r²SCAN gives the (010) surface of Zn23N16 (P1) a surface formation energy of 0.99 J/m².
r²SCAN+rVV10 gives a (102)-oriented surface of Ac2BaGeSe2 (Pmmn, orthorhombic) a surface formation energy of 0.75 J/m².
r²SCAN predicts that a (0001)-oriented surface of Sc4Be6NaSi12O36 (P6/m, hexagonal) has a surface formation energy of 1.63 J/m².
r²SCAN gives a (201)-oriented surface of ordered Mg0.2Cd0.8O (C2/m, monoclinic) a surface formation energy of 0.96 J/m².
r²SCAN gives a (115)-oriented surface of Zn7Mg4O11 (Cc, monoclinic) a surface formation energy of 1.25 J/m².
r²SCAN gives a (112)-oriented surface of Cu2GeSeS2 (Imm2, orthorhombic) a surface formation energy of 0.47 J/m².
r²SCAN gives a (11-20)-oriented surface of NiAs-type SnIr (P63/mmc, hexagonal) a surface formation energy of 1.59 J/m².
r²SCAN gives a (001)-oriented surface of BePt (P4/mmm, tetragonal) a surface formation energy of 1.68 J/m².
r²SCAN+rVV10 predicts that the (100) surface of KAgMgSnO4 (P21/c) has a surface formation energy of 0.96 J/m².
r²SCAN+rVV10 gives a (110)-oriented surface of AlCo2Ta2Sb (I-42d, tetragonal) (spin polarization neglected) a surface formation energy of 2.77 J/m².
r²SCAN predicts that a (10-2)-oriented surface of BaCs2SiO4 (P21/c, monoclinic) has a surface formation energy of 0.43 J/m².
r²SCAN predicts that a (0001)-oriented surface of kagome Sn2Fe3 has a surface formation energy of 0.94 J/m².
r²SCAN gives a (112)-oriented surface of ZnCuTi2Ge2 (Pmn21, orthorhombic) a surface formation energy of 1.40 J/m².
GGA-PBEsol predicts that a (001)-oriented surface of niobium arsenide (Pmmn, orthorhombic) has a surface formation energy of 1.15 J/m².
r²SCAN predicts that a (101)-oriented surface of Ga3RbO5 (P212121, orthorhombic) has a surface formation energy of 0.88 J/m².
r²SCAN+rVV10 predicts that a (001)-oriented surface of Ag3SbTe4 (C2/m, monoclinic) has a surface formation energy of 0.52 J/m².
GGA-PBEsol predicts that a (331)-oriented surface of η-Ni2Nb3Si (spin polarization neglected) has a surface formation energy of 2.78 J/m².
r²SCAN gives the (310) surface of Na3Sr2Th3F18 (I-43m) (remark: perhaps lowered by a distortion) a surface formation energy of 0.69 J/m².
r²SCAN gives a (021)-oriented surface of Ta4Ti4Sc17C21 (P-1, triclinic) a surface formation energy of 2.08 J/m².
r²SCAN+rVV10 gives a (110)-oriented surface of GaTlI4 (P21/c, monoclinic) a surface formation energy of 0.14 J/m².
r²SCAN gives a (110)-oriented surface of Ta2Cd2NaN5 (Cmc21, orthorhombic) a surface formation energy of 1.10 J/m².
r²SCAN+rVV10 gives the (101) surface of tetragonal AgI (P4/nmm) a surface formation energy of 0.25 J/m².
r²SCAN predicts that a (130)-oriented surface of NiMo3B3 (Cmcm, orthorhombic) (spin polarization neglected) has a surface formation energy of 3.04 J/m².
r²SCAN gives a (111)-oriented surface of Ga3Ta2Zr3C (Cmcm, orthorhombic) a surface formation energy of 1.94 J/m².
r²SCAN predicts that a (001)-oriented surface of SrBa2H4Cl2 (I4/mmm, tetragonal) has a surface formation energy of 0.21 J/m².
r²SCAN predicts that the (021) surface of Ag2Cd2P3S9 (C2/m) has a surface formation energy of 0.12 J/m².
r²SCAN gives a (001)-oriented surface of gadolinium zirconate (Cc, monoclinic) a surface formation energy of 1.10 J/m².
r²SCAN+rVV10 predicts that a (010)-oriented surface of Zn2Hg2Se3S (Pc, monoclinic) has a surface formation energy of 0.38 J/m².
r²SCAN predicts that a (100)-oriented surface of Zr3Cd2O8 (C2/m, monoclinic) has a surface formation energy of 0.50 J/m².
r²SCAN predicts that the (10-14) surface of Li3Ta8Ir8Al3Sn3Ge2 (R3m) (remark: may be polar) has a surface formation energy of 2.37 J/m².
r²SCAN gives a (21-30)-oriented surface of Be7Os5Sm6 (P63/mcm, hexagonal) a surface formation energy of 1.26 J/m².
r²SCAN+rVV10 gives a (20-1)-oriented surface of Ga2InTe3 (C2/m, monoclinic) a surface formation energy of 0.12 J/m².